Computed values

1. Fe-langasite Sr3Fe3TaSi2O14: derived from displacements and Berry phases for the dielectric response (r2SCAN+U) mean polar phonon frequency 67 1/cm
2. FePd15Cu4 [P4/mmm]: r2SCAN shear elastic modulus 56 GPa, Young modulus 151 GPa
3. intermetallic MgGaAl [#62]: r2SCAN theoretical density 3.66 g cm⁻³, energy above the convex hull of competing phases -4 meV atom⁻¹, atomisation energy per atom 2.83 eV/atom, density of states at the Fermi level 0.28 per eV per atom
4. Zn4TeS3 [#215]: DD-RSH-CAM with spin-orbit coupling calculated energy gap 2.64 eV
5. intermetallic CaCu4In (211) [#216]: r2SCAN γ_surf 1.30 J m⁻²
6. intermetallic La6Fe11Al3 [#108]: r2SCAN ΔH_f -0.11 eV/atom
7. CdZnSeS [#160]: r2SCAN BTE-calculated LTC along the a axis at 300 K using r2SCAN 10.66 W/mK, BTE-calculated b-direction phonon thermal conductivity κ_ph at 300 K in r2SCAN 10.66 W/mK, lattice thermal conductivity along [001] at 300 K obtained by solving the BTE with r2SCAN force constants 9.57 W/mK, r2SCAN BTE mean free path Λ_50 at 50% thermal conductivity accumulation at 300 K 95.8 nm, directionally averaged lattice thermal conductivity κ_l at 300 K for a monoisotopic composition (Peierls–Boltzmann equation, r2SCAN) 10.71 W/mK, four-phonon (4ph) share of scattering among the phonons responsible for heat transport at 300 K from the Peierls–Boltzmann equation in r2SCAN 20.2 %
8. Fe2AlO4 spinel: r2SCAN average screening-induced shift of the oxygen 1s level 0.90 eV
9. intermetallic PdBi [#194]: r2SCAN electrical resistivity due to phonon scattering at 300 K along the least resistive direction 10.43 μΩ cm
10. zirconium tin oxide (ZrSnO4) [#13]: r2SCAN ΔH_f -2.77 eV/atom
11. CaCeV2O8 [I-4m2]: r2SCAN+rVV10 shear elastic modulus 43 GPa, Young modulus 116 GPa
12. K3As [P63/mmc]: HSE06+D3 calculated direct band gap 0.92 eV, theoretical density 2.33 g cm⁻³, energy above the convex hull of competing phases -91 meV atom⁻¹; vs measured: density 2.14 g/cm³
13. K3Cu3As2 [R-3m], temperature: 300: HSE06 c-axis κ_l at T = 300 K obtained by solving the BTE at the HSE06 level 0.74 W/mK
14. V2(SO4)3 [#14]: r2SCAN+U largest atom-resolved magnetic moment 1.57 Bohr magnetons, saturation magnetic polarisation J_s 0.22 T, energy gain of the FM state over the most stable alternative spin configuration 1 meV per magnetic atom
15. HgCd2Se2S [#36]: perturbation theory (r2SCAN) electronic contribution to the dielectric constant as entered in AMSET 7.3
16. Zn2SnGeP4 [#82]: derived from AMSET without the carriers' screening of phonons (r2SCAN's bands fitted to HSE06's, with spin-orbit coupling), and from the phonons' Boltzmann equation (r2SCAN) maximum p-type thermoelectric figure of merit at 600 K (κ_L scaled from 300 K) 0.195